First-principles data

Q: What does PBEsol give for Al₄Cu₃Ti in P4/mmm, No. 123?
A: The elastic constant C33 is 127.8 GPa, the elastic constant C44 is 62.86 GPa, the Poisson's ratio (Hill average) is 0.345, the longitudinal speed of sound in a polycrystal is 5.865 km/s, the transverse speed of sound in a polycrystal is 2.855 km/s and the elastic Debye temperature is 399.1 K.

Task: estimate the PBEsol result for HfTiCAs in P6₃mc, No. 186.
Answer: elastic constant C33 300.5 GPa, elastic constant C44 155.5 GPa, Poisson's ratio (Hill average) 0.303, longitudinal speed of sound in a polycrystal 5.591 km/s, transverse speed of sound in a polycrystal 2.972 km/s and elastic Debye temperature 408.4 K

Task: estimate the PBEsol result for CdLaSi₂ in P-3m1, No. 164.
Answer: elastic constant C33 105.1 GPa, elastic constant C44 19.12 GPa, Poisson's ratio (Hill average) 0.339, longitudinal speed of sound in a polycrystal 4.394 km/s, transverse speed of sound in a polycrystal 2.171 km/s and elastic Debye temperature 257.5 K

Q: What does CAM-B3LYP give for AcAgOS in P4/nmm?
A: The elastic constant C33 is 88.18 GPa, the elastic constant C44 is 26.59 GPa, the Poisson's ratio (Hill average) is 0.294, the longitudinal speed of sound in a polycrystal is 3.871 km/s, the transverse speed of sound in a polycrystal is 2.092 km/s and the elastic Debye temperature is 253.3 K.

Task: estimate the PBEsol result for HfTi2GeC4 in P3m1.
Answer: elastic constant C33 190.8 GPa, elastic constant C44 52.59 GPa, Poisson's ratio (Hill average) 0.347, longitudinal speed of sound in a polycrystal 6.179 km/s, transverse speed of sound in a polycrystal 2.994 km/s and elastic Debye temperature 423.8 K

Task: estimate the PBEsol result for Mo₄B₂SnGe in P-6m2, No. 187.
Answer: elastic constant C33 323.0 GPa, elastic constant C44 123.8 GPa, Poisson's ratio (Hill average) 0.295, longitudinal speed of sound in a polycrystal 6.166 km/s, transverse speed of sound in a polycrystal 3.325 km/s and elastic Debye temperature 458.3 K

Task: estimate the PBEsol result for Al₄Pt₂RhRu in P4mm, No. 99.
Answer: elastic constant C33 373.0 GPa, elastic constant C44 100.8 GPa and Poisson's ratio (Hill average) 0.335

Task: estimate the PBEsol result for LaIrSb in I41md.
Answer: elastic constant C33 183.6 GPa, elastic constant C44 37.11 GPa, Drude plasma energy (mean over directions) 2.676 eV, Drude plasma energy (in the basal plane) 2.954 eV, Drude plasma energy (along c) 2.007 eV and resistivity times mean free path, ρλ (mean over directions) 27.41 10⁻¹⁶ Ω m²

Q: What does optPBE-vdW give for Ge₃C in P-4m2, No. 115?
A: The elastic constant C33 is 162.0 GPa, the elastic constant C44 is 76.64 GPa, the Poisson's ratio (Hill average) is 0.207, the Vickers hardness (empirical estimate) is 9.425 GPa, the longitudinal speed of sound in a polycrystal is 5.605 km/s and the transverse speed of sound in a polycrystal is 3.405 km/s.

Q: What does PBEsol give for SnAuPd in I4mm, No. 107?
A: The elastic constant C33 is 221.2 GPa, the elastic constant C44 is 21.09 GPa, the Drude plasma energy (mean over directions) is 7.014 eV, the Drude plasma energy (in the basal plane) is 7.103 eV, the Drude plasma energy (along c) is 6.833 eV and the resistivity times mean free path, ρλ (mean over directions) is 10.38 10⁻¹⁶ Ω m².

Q: What does PBEsol give for ZnCdMgO₃ in P3m1, No. 156?
A: The elastic constant C33 is 220.9 GPa, the elastic constant C44 is 19.60 GPa, the Poisson's ratio (Hill average) is 0.391, the longitudinal speed of sound in a polycrystal is 5.457 km/s, the transverse speed of sound in a polycrystal is 2.311 km/s and the elastic Debye temperature is 329.3 K.

Task: estimate the LDA result for VLiBeO₄ in I-4, No. 82.
Answer: elastic constant C33 112.9 GPa, elastic constant C44 46.50 GPa, Poisson's ratio (Hill average) 0.237, longitudinal speed of sound in a polycrystal 6.368 km/s, transverse speed of sound in a polycrystal 3.736 km/s and elastic Debye temperature 562.8 K

Task: estimate the PBEsol result for CuMo₂C in P6₃/mmc, No. 194.
Answer: elastic constant C33 280.3 GPa, elastic constant C44 101.7 GPa, Poisson's ratio (Hill average) 0.297, longitudinal speed of sound in a polycrystal 6.388 km/s, transverse speed of sound in a polycrystal 3.431 km/s and elastic Debye temperature 490.3 K

Q: What does PBEsol give for Co₃WSi₄ in R3, No. 146?
A: The elastic constant C33 is 359.3 GPa, the elastic constant C44 is 89.26 GPa, the Poisson's ratio (Hill average) is 0.308, the longitudinal speed of sound in a polycrystal is 6.415 km/s, the transverse speed of sound in a polycrystal is 3.378 km/s and the elastic Debye temperature is 494.1 K.

Task: estimate the PBEsol result for Zn₂Au₂LaBa in P-3m1, No. 164.
Answer: elastic constant C33 59.37 GPa, elastic constant C44 17.62 GPa, Drude plasma energy (mean over directions) 4.140 eV, Drude plasma energy (in the basal plane) 4.699 eV, Drude plasma energy (along c) 2.694 eV and resistivity times mean free path, ρλ (mean over directions) 16.82 10⁻¹⁶ Ω m²

Task: estimate the PBEsol result for NbMo7 in P4/mmm.
Answer: elastic constant C33 472.5 GPa, elastic constant C44 93.10 GPa, Poisson's ratio (Hill average) 0.314, longitudinal speed of sound in a polycrystal 6.413 km/s, transverse speed of sound in a polycrystal 3.343 km/s and elastic Debye temperature 446.0 K

Task: estimate the PBEsol result for FeV₃Ti₂ in R-3m, No. 166.
Answer: elastic constant C33 273.9 GPa, elastic constant C44 71.79 GPa, Poisson's ratio (Hill average) 0.345, longitudinal speed of sound in a polycrystal 6.637 km/s, transverse speed of sound in a polycrystal 3.226 km/s and elastic Debye temperature 451.1 K

Task: estimate the r²SCAN result for MoVZr₂ in R-3m, No. 166.
Answer: elastic constant C33 176.4 GPa, elastic constant C44 45.25 GPa, largest spin moment on one atom 2.494 μB, Poisson's ratio (Hill average) 0.365, longitudinal speed of sound in a polycrystal 5.033 km/s and transverse speed of sound in a polycrystal 2.323 km/s

Q: What does HSE06 give for In₃Ir₂ in P-3m1, No. 164?
A: The elastic constant C33 is 279.0 GPa, the elastic constant C44 is 50.88 GPa, the Poisson's ratio (Hill average) is 0.333, the longitudinal speed of sound in a polycrystal is 4.261 km/s, the transverse speed of sound in a polycrystal is 2.134 km/s and the elastic Debye temperature is 265.6 K.

Task: estimate the HSE06 result for Ag₂ScYGe₂ in P3m1, No. 156.
Answer: elastic constant C33 135.8 GPa, elastic constant C44 56.83 GPa, Poisson's ratio (Hill average) 0.262, longitudinal speed of sound in a polycrystal 4.807 km/s, transverse speed of sound in a polycrystal 2.731 km/s and elastic Debye temperature 333.3 K

Task: estimate the PBEsol result for PbGe3Si8 in P3m1.
Answer: elastic constant C33 155.8 GPa, elastic constant C44 40.88 GPa, Poisson's ratio (Hill average) 0.255, longitudinal speed of sound in a polycrystal 5.791 km/s, transverse speed of sound in a polycrystal 3.322 km/s and elastic Debye temperature 392.3 K

Task: estimate the BEEF-vdW result for RbCl2F in P4/mmm.
Answer: elastic constant C33 54.25 GPa, elastic constant C44 0.42 GPa and Poisson's ratio (Hill average) 0.379

Task: estimate the PBEsol result for ZrAl₂MgO₆ in P-3m1, No. 164.
Answer: elastic constant C33 279.8 GPa, elastic constant C44 97.12 GPa, Poisson's ratio (Hill average) 0.308, longitudinal speed of sound in a polycrystal 8.307 km/s, transverse speed of sound in a polycrystal 4.375 km/s and elastic Debye temperature 663.9 K

Task: estimate the PBEsol result for Mo₂TiN in P4/nmm, No. 129.
Answer: elastic constant C33 509.3 GPa, elastic constant C44 99.83 GPa, Poisson's ratio (Hill average) 0.293, longitudinal speed of sound in a polycrystal 7.166 km/s, transverse speed of sound in a polycrystal 3.879 km/s and elastic Debye temperature 555.0 K

Q: What does PBEsol give for AlHf₂C MAX phase?
A: The elastic constant C33 is 268.4 GPa, the elastic constant C44 is 108.2 GPa, the Poisson's ratio (Hill average) is 0.193, the longitudinal speed of sound in a polycrystal is 5.376 km/s, the transverse speed of sound in a polycrystal is 3.316 km/s and the elastic Debye temperature is 429.7 K.

Task: estimate the HSE06 result for GaYO₂Se in P4mm, No. 99.
Answer: elastic constant C33 184.3 GPa, elastic constant C44 38.49 GPa, Poisson's ratio (Hill average) 0.283, longitudinal speed of sound in a polycrystal 5.806 km/s, transverse speed of sound in a polycrystal 3.193 km/s and elastic Debye temperature 417.7 K

Q: What does PBEsol give for NiRh₂ZnC in P4/mmm, No. 123?
A: The elastic constant C33 is 394.1 GPa, the elastic constant C44 is 71.08 GPa, the Poisson's ratio (Hill average) is 0.317, the longitudinal speed of sound in a polycrystal is 6.230 km/s, the transverse speed of sound in a polycrystal is 3.226 km/s and the elastic Debye temperature is 472.1 K.

Q: What does PBEsol give for ordered Mg₀.₇₅Cd₀.₂₅O in R-3m, No. 166?
A: The elastic constant C33 is 311.4 GPa, the elastic constant C44 is 78.00 GPa, the Poisson's ratio (Hill average) is 0.253, the longitudinal speed of sound in a polycrystal is 7.357 km/s, the transverse speed of sound in a polycrystal is 4.229 km/s and the elastic Debye temperature is 643.2 K.

Q: What does r²SCAN give for AlGaTe₃ in R32, No. 155?
A: The elastic constant C33 is 96.81 GPa, the elastic constant C44 is 12.52 GPa, the Poisson's ratio (Hill average) is 0.349, the longitudinal speed of sound in a polycrystal is 3.717 km/s, the transverse speed of sound in a polycrystal is 1.788 km/s and the elastic Debye temperature is 198.3 K.

Task: estimate the PBEsol result for ordered Hf₀.₅Ti₁.₅P in I4mm, No. 107.
Answer: elastic constant C33 337.6 GPa, elastic constant C44 90.11 GPa, Poisson's ratio (Hill average) 0.270, longitudinal speed of sound in a polycrystal 6.366 km/s, transverse speed of sound in a polycrystal 3.573 km/s and elastic Debye temperature 479.9 K

Q: What does PBEsol give for AlPt₂Ti₃ in P4/mmm, No. 123?
A: The elastic constant C33 is 266.1 GPa, the elastic constant C44 is 121.4 GPa, the Poisson's ratio (Hill average) is 0.281, the longitudinal speed of sound in a polycrystal is 5.345 km/s, the transverse speed of sound in a polycrystal is 2.951 km/s and the elastic Debye temperature is 394.8 K.

Task: estimate the PBEsol result for RbK2LaI6 in R3.
Answer: elastic constant C33 9.64 GPa, elastic constant C44 3.33 GPa, Poisson's ratio (Hill average) 0.377, longitudinal speed of sound in a polycrystal 1.880 km/s, transverse speed of sound in a polycrystal 0.834 km/s and elastic Debye temperature 76.33 K